Calculated properties

Crystal	Symmetry	Theory	Remark	Mixing enthalpy with respect to P4/nmm NaMgSb and P4/nmm KMgSb [meV per atom]
KMg4Na3Sb4	I4mm, #107	LAK	doubtful: it includes the strain energy of another functional's geometry	12.48